According to DFT (r2SCAN), Ni2Sc3B2N3 [I4/mmm, No. 139] has a R(450 nm) of 33 %, a R(550 nm) of 34 %, a R(633 nm) of 25 % and a R(650 nm) of 24 %. According to DFT (r2SCAN), Ca3Ga2 [Immm] has a R(450 nm) of 53 %, a R(550 nm) of 58 %, a R(633 nm) of 56 % and a R(650 nm) of 57 %. At the DFT (r2SCAN) level, Ca2Pd2Au [C2/c, No. 15] shows a R(450 nm) of 48 %, a R(550 nm) of 48 %, a R(633 nm) of 54 % and a R(650 nm) of 55 %. At the DFT (r2SCAN) level, CaLa2MgCo [P4/mmm, No. 123] shows a R(450 nm) of 52 %, a R(550 nm) of 51 %, a R(633 nm) of 56 % and a R(650 nm) of 58 %. At the DFT (r2SCAN) level, Sc2Mg3Al3 [P-6m2, No. 187] shows a R(450 nm) of 55 %, a R(550 nm) of 60 %, a R(633 nm) of 62 % and a R(650 nm) of 63 %. According to DFT (r2SCAN), LaMg3Zn [P21/m, No. 11] has a R(450 nm) of 65 %, a R(550 nm) of 68 %, a R(633 nm) of 68 % and a R(650 nm) of 68 %. At the DFT (r2SCAN) level, CaIn5Ga [P4/mmm, No. 123] shows a R(450 nm) of 74 %, a R(550 nm) of 72 %, a R(633 nm) of 75 % and a R(650 nm) of 75 %. According to DFT (r2SCAN), V4Mo5 [C2/m, No. 12] has a R(450 nm) of 58 %, a R(550 nm) of 60 %, a R(633 nm) of 60 % and a R(650 nm) of 61 %. According to DFT (r2SCAN), NiPd6Cu [P4/mmm, No. 123] has a R(450 nm) of 64 %, a R(550 nm) of 69 %, a R(633 nm) of 72 % and a R(650 nm) of 73 %. According to DFT (r2SCAN), Mg2InAl [R-3m, No. 166] has a R(450 nm) of 85 %, a R(550 nm) of 84 %, a R(633 nm) of 77 % and a R(650 nm) of 74 %. According to DFT (r2SCAN), TaCuAl [Amm2, No. 38] has a R(450 nm) of 49 %, a R(550 nm) of 54 %, a R(633 nm) of 58 % and a R(650 nm) of 59 %. At the DFT (r2SCAN) level, CaYAg2 [P4/mmm] shows a R(450 nm) of 42 %, a R(550 nm) of 43 %, a R(633 nm) of 50 % and a R(650 nm) of 58 %. According to DFT (r2SCAN), ScTiP2 [R-3m, No. 166] has a R(450 nm) of 42 %, a R(550 nm) of 41 %, a R(633 nm) of 43 % and a R(650 nm) of 42 %. According to DFT (r2SCAN), W2Ir5Pt [Amm2, No. 38] has a R(450 nm) of 59 %, a R(550 nm) of 58 %, a R(633 nm) of 55 % and a R(650 nm) of 55 %. At the DFT (r2SCAN) level, VRuRhAl [F-43m, No. 216] shows a R(450 nm) of 55 %, a R(550 nm) of 56 %, a R(633 nm) of 58 % and a R(650 nm) of 58 %. According to DFT (r2SCAN), BaAl2 [Fd-3m, No. 227] has a R(450 nm) of 60 %, a R(550 nm) of 56 %, a R(633 nm) of 62 % and a R(650 nm) of 64 %. At the DFT (r2SCAN) level, BaCaAg2Zn2 [P-3m1, No. 164] shows a R(450 nm) of 70 %, a R(550 nm) of 69 %, a R(633 nm) of 66 % and a R(650 nm) of 67 %. According to DFT (r2SCAN), Ti5Ru6Sn [Immm, No. 71] has a R(450 nm) of 60 %, a R(550 nm) of 59 %, a R(633 nm) of 57 % and a R(650 nm) of 57 %. According to DFT (r2SCAN), TiRu5Ga4 [P4/mmm] has a R(450 nm) of 47 %, a R(550 nm) of 43 %, a R(633 nm) of 37 % and a R(650 nm) of 38 %. At the r²SCAN+rVV10 level, NaCl-type gadolinium monobismuthide shows a R(450 nm) of 40 %, a R(550 nm) of 39 %, a R(633 nm) of 43 % and a R(650 nm) of 42 %. According to DFT (r2SCAN), Ca3MgAg8 [R3m, No. 160] has a R(450 nm) of 58 %, a R(550 nm) of 78 %, a R(633 nm) of 83 % and a R(650 nm) of 84 %. At the DFT (r2SCAN) level, La4MgAg3 [Pmmm] shows a R(450 nm) of 47 %, a R(550 nm) of 56 %, a R(633 nm) of 55 % and a R(650 nm) of 56 %. According to DFT (r2SCAN), Mg2TiAl5 [I4/mmm, No. 139] has a R(450 nm) of 64 %, a R(550 nm) of 62 %, a R(633 nm) of 64 % and a R(650 nm) of 64 %. According to DFT (r2SCAN), Hf4Ir2Cu3 [P-3m1, No. 164] has a R(450 nm) of 47 %, a R(550 nm) of 53 %, a R(633 nm) of 57 % and a R(650 nm) of 58 %.